First-principles data

| Compound | Space group | Case | Theory | Result |
|---|---|---|---|---|
| AlRu₂Nb | Fm-3m, No. 225 | substitutional gallium impurity at the aluminum site (Ga_Al), site fraction 1/8 | HSE06 hybrid DFT | density of states within about 0.4 eV of the Fermi energy 0.025 states/eV per atom |
| Y₄As₃Te | Pmmm, No. 47 | neutral tellurium vacancy (V_Te), 32-atom supercell | SOGGA | density of states within about 0.4 eV of the Fermi energy 0.286 states/eV per atom |
| WTaS₄ | P-6m2, No. 187 | substitutional niobium impurity at the tungsten site (Nb_W), site fraction 1/4 | r2SCAN+D3(BJ) | density of states within about 0.4 eV of the Fermi energy 0.435 states/eV per atom |
| Ta₂FeS₆ | C2/m, No. 12 | neutral tantalum vacancy (V_Ta), 27-atom supercell | DFT-LDA | density of states within about 0.4 eV of the Fermi energy 0.391 states/eV per atom; degree of spin polarisation around EF -40.06 %; net spin magnetic moment per cell 6.661 μ_B; largest single-site spin moment (m_max) 2.093 μ_B |
| Ga₂Pd₃Hf | P-3m1, No. 164 | substitutional copper impurity at the palladium site (Cu_Pd) (next to 7 Ga, 1 Hf and 6 Pd), site fraction 1/18 | r2SCAN+SOC | density of states within about 0.4 eV of the Fermi energy 0.422 states/eV per atom |
| Al₄PtCo₂Ru | Cmmm, No. 65 | neutral antisite platinum on the ruthenium sublattice (Pt_Ru), 32-atom supercell | HSEsol | density of states within about 0.4 eV of the Fermi energy 0.204 states/eV per atom; degree of spin polarisation around EF 22.94 %; net spin magnetic moment per cell 4.806 μ_B; largest single-site spin moment (m_max) 1.183 μ_B |
| WMoHf₂S₄Te₄ | Cm, No. 8 | - | r2SCAN+D3(BJ) | density of states within about 0.4 eV of the Fermi energy 0.365 states/eV per atom |
| GaRh₆Zr | P4/mmm, No. 123 | - | DFT (PBEsol) | density of states within about 0.4 eV of the Fermi energy 0.894 states/eV per atom |
| Y₄AsPSe₂ | P2/m, No. 10 | - | DFT (PBEsol) | density of states within about 0.4 eV of the Fermi energy 0.312 states/eV per atom |
| ZnCu₄Zr | F-43m, No. 216 | - | r2SCAN+rVV10 | density of states within about 0.4 eV of the Fermi energy 0.325 states/eV per atom |
| CuNb₂C MAX phase | - | neutral copper vacancy (V_Cu), 32-atom supercell | r2SCAN meta-GGA | density of states within about 0.4 eV of the Fermi energy 0.614 states/eV per atom |
| Ni₅Rh₃Ag | Fmm2, No. 42 | - | MS-B86bl | density of states within about 0.4 eV of the Fermi energy 1.119 states/eV per atom; degree of spin polarisation around EF -37.36 %; largest single-site spin moment (m_max) 0.861 μ_B |
| Al₄CuNiCo₂ | P4/mmm, No. 123 | neutral interstitial hydrogen (Hᵢ), 32-atom supercell | r2SCAN meta-GGA | density of states within about 0.4 eV of the Fermi energy 0.330 states/eV per atom; degree of spin polarisation around EF -16.83 %; net spin magnetic moment per cell 7.829 μ_B; largest single-site spin moment (m_max) 0.959 μ_B |
| Sn₂V₂S₅Se₃ | Pm, No. 6 | - | r2SCAN meta-GGA | density of states within about 0.4 eV of the Fermi energy 0.434 states/eV per atom; degree of spin polarisation around EF 67.26 %; largest single-site spin moment (m_max) 1.303 μ_B |
| Au4InBiSb2 | I4/mmm | - | DFT (PBEsol) | density of states within about 0.4 eV of the Fermi energy 0.449 states/eV per atom |
| Mg2La3In | C2/m | Ge substituting for In, 1 in 4 | r2SCAN meta-GGA | density of states within about 0.4 eV of the Fermi energy 0.862 states/eV per atom |